DFT results

Co substituting for Ni at the NiAl(110)/Ta-terminated WC-type TaN(0001) coincidence interface, substituting on the most open Ni site, one solute atom per 1.51 nm², matched at 13:20 surface cells, rotated by 16.1°, TaN strained by 1.5% and -0.6%
functional: DFT (r2SCAN)
remark: not checked against measurements; an idealized interface, with no sites tried inside the TaN
segregation energy from a substitutional site in bulk NiAl (negative if bound): 0.03 eV

CH₃/Si(111) (1 ML, atop), Xe atom (no bond to the surface) of reacted XeF2 (split into Xe (with no bond to the surface), CH3F (with CH3 from the slab, with no bond to the surface) and F (on Si)), coverage 0.87 per nm²
functional: r²SCAN ΔSCF on r²SCAN+rVV10 geometries
remark: not checked against measurements; other products may be lower
core-level Xe 3d5/2 binding-energy shift (relative to Xe bonded to 2 F in gaseous XeF2): -4.30 eV
initial-state part of the Xe 3d5/2 shift (relative to Xe bonded to 2 F in gaseous XeF2): -3.28 eV
final-state (screening) part of the Xe 3d5/2 shift (relative to Xe bonded to 2 F in gaseous XeF2): -1.02 eV

Os [P63/mmc], C trapped at a vacancy
functional: PBEsol on rescaled r²SCAN geometries
remark: not checked against measurements
log10 of the vacancies per host atom needed to trap half of the C (100 °C): -25.6
log10 of the vacancies per host atom needed to trap half of the C (400 °C): -14.6
log10 of the vacancies per host atom needed to trap half of the C (800 °C): -9.6

rock salt GaN with Be on 16.7% of the cation sites and Ti on 16.7% of the cation sites, stress-free, one quasi-random Ga32Be8Ti8N48 cell
functional: HSE06 on r²SCAN+rVV10 geometries
remark: this method missed its lab check
calculated band gap (counting any defect levels): 2.67 eV

InGaZnO₄ [P2/m, monoclinic], Si_Ga-N_O, with its cations ordered, on the O site with 2 Ga + 2 Zn neighbours at a mean 2.03 Å, net spin 0 μB at charge +2 and 1 μB at charge +1, in a metastable form at charge +2
functional: hybrid DFT (HSE06)
mass-weighted displacement ΔQ between the charge states (+2/+1): 6.04 amu^½ Å
largest displacement of an atom between the charge states (+2/+1): 0.65 Å

alpha-quartz SiO₂, Oᵢ-Zr_Si, charge -1, spin 1/2, about C1 symmetry, nucleus: O with 2 Si at 1.59 to 1.62 Å, 2.57 Å from the atom with the most spin
functional: hybrid DFT (HSE06)
isotropic ¹⁷O hyperfine coupling a: -14.3 MHz
axial ¹⁷O hyperfine coupling b (A∥ = a + 2b): -3.05 MHz
quadrupole coupling eQVzz/h of ¹⁷O: -5.59 MHz
field-gradient asymmetry η: 0.02
net spin on the atom (in its Voronoi cell): 0.017 electrons
net s spin on the atom (in its PAW sphere): 0.002 electrons

pre-reaction complex of the gas-phase ligand exchange TaH₂(CH₃O)₃ + BH₃ → TaH₃(CH₃O)₂ + BH₂OCH₃, singlet
functional: r²SCAN-D4//ωB97X-D3(BJ)
remark: not checked against measurements
enthalpy at 298 K relative to the separated reactants: -186.4 kJ/mol

V_O near the SiO₂/Si₀.₇₅Ge₀.₂₅(110) interface, Si₀.₇₅Ge₀.₂₅ strained to Si, 0.1 Å into the Si0.75Ge0.25 from interface 1, total charge 0, reaction: Si-Si + H2 → Si-H + H-Si
functional: r²SCAN + transition-state theory with a kT/h prefactor
remark: one path at one site in one model; not checked against measurements
log10 of the zero-point-corrected forward rate per second (at 125 °C): -15.3
log10 of the zero-point-corrected forward rate per second (at 400 °C): -3.5
log10 of the zero-point-corrected reverse rate per second (at 125 °C): -16.8
log10 of the zero-point-corrected reverse rate per second (at 400 °C): -4.5

monoclinic HfO₂ [P2₁/c, monoclinic], Si_Hf-In_Hf, charge -1
functional: DFT (r2SCAN)
Bader charge of Hf (one atom 4.3 Å from the defect's centre): 2.65 e
Bader charge of O (one atom 4.3 Å from the defect's centre): -1.30 e
Bader charge of Hf (one atom 4.5 Å from the defect's centre): 2.64 e
Bader charge of Hf (one atom 4.9 Å from the defect's centre): 2.65 e

unsupported (0001) nanosheet of 7 cation layers taken from the wurtzite polymorph of AlN (P6_3mc), 2×2 cell, with 3 × (OH⁻ added on the positive face and H⁺ added on the negative face), doped with 1 In for Al per 33 Å² cell, dopants in the outermost cation layer at the polarization's negative face
functional: r²SCAN+rVV10
remark: this method missed its lab check
segregation energy from the film's middle (negative if favorable): -0.045 eV per In

fluorinated Ia-3 Y₂O₃(111) carrying 9.3 F per square nanometre, etch step *YF2 + HCl(g) → *YF2-Cl + H (on 1 O) (HCl splitting its H-Cl bond), at a site with one Y that starts bonded to O at 2.20, O at 2.22, O at 2.28, O at 2.33, F at 2.29 and F at 2.38 Å, 1.94 nm² cell
functional: r²SCAN+rVV10
remark: not checked against measurements; the surface has many forms, and lower ones may exist
adsorption energy before reaction (negative if bound): -0.38 eV
reaction energy (from the separated reactants to the product): -1.68 eV

InP, Ti_In, net spin 0 μB at charge +1 and 1 μB at charge 0
functional: r²SCAN + one-dimensional multiphonon theory with HSE06 coupling
remark: other routes probably dominate; depends on where the coupling is taken; such values missed their lab check badly, and real capture can be far faster
direct multiphonon capture cross-section at 300 K (electron capture at charge +1): 2.7e-23 cm²

amorphous indium zinc oxide with an atomic In:Zn ratio of 5:1, In atom (bonded to 5 O and 1 H; to 5 O without the defect; 1.83 Å from the defect) at interstitial H (charge -1; as H on metal; nearest metals In at 1.7 Å, In at 1.8 Å, In at 2.7 Å, Zn at 3.4 Å and Zn at 3.6 Å)
functional: DFT (r2SCAN)
remark: such values missed their lab check, which had only other elements; a learned potential made the glass; usually not the lowest form at this charge
quadrupole coupling C_Q of ¹¹⁵In: 206 MHz
field-gradient asymmetry η: 0.82

rutile MgF2 [P42/mnm], Ir on Mg's site, in the growth that favours it most, with chemical potentials relative to the elements of 0 eV for Ir and -7.32 eV for Mg
functional: r²SCAN with HSE06 band edges
remark: the defect may not keep this charge in a larger cell; an unsure finite-size correction; not checked against measurements
formation energy with Fermi level at valence band top (charge -4): 37.92 eV

rhombohedral Bi₂Se₃, Ti_Bi
functional: DD-RSH-CAM
distance from the Ti atom to its nearest neighbour, Se (charge +1): 2.54 Å
displacement of the Ti atom from the lattice site (charge +1): 0.23 Å
distance from the Ti atom to its nearest neighbour, Se (charge 0): 2.62 Å
displacement of the Ti atom from the lattice site (charge 0): 0.24 Å

second intermediate in the aqueous cleavage of the Si-N bond of Si(OSiH3)3-NHSiH3 (a cluster model of silicon oxynitride) by H2PO4⁻, 3 further explicit waters, etchant at 1 mol/L, associative path; at this point: adduct
functional: ωB97M-V/SMD//B3LYP-D4
Si-N Wiberg bond order (bond to the leaving group): 0.43
intrinsic atomic orbital charge on the central Si: 1.83 e
intrinsic atomic orbital charge on the leaving N: -0.94 e